ZrHf₃S₄Se₄ [P3m1] (+2.4% biaxial strain in the (0001) plane) was studied in r2SCAN, where its conduction-band effective mass equals 0.67 m_e. La2O2Se [P-3m1] (+2% uniaxial strain along [0001]) was studied in PBE (remark: doubtful), where its conduction-band effective mass equals 0.91 m_e. Within PBEsol, an isolated sheet of MoSTe (+2% uniaxial strain along a shortest lattice vector) is found to have a conduction-band effective mass of 0.67 m_e. InAlSb2 [P-4m2] (+2% biaxial strain in the (110) plane, other dimensions held) was studied in revPBE (remark: doubtful: the gap is so narrow that the bands may be inverted), where its conduction-band effective mass equals 0.03 m_e. InGaAl2O6 [Cm] (-0.75% biaxial strain in the (010) plane) was studied in LDA, where its conduction-band effective mass equals 0.31 m_e. Within PBE, InB₅Al₂N₈ [I4̄m2] is found to have a conduction-band effective mass of 0.49 m_e. Within PBEsol, TiZrO₄ [Cmmm] (-0.5% biaxial strain in the (001) plane) (remark: doubtful) is found to have a conduction-band effective mass of 0.90 m_e. Within r2SCAN, GaInO3 [R32] (-0.75% uniaxial strain along [0001]) is found to have a conduction-band effective mass of 0.21 m_e.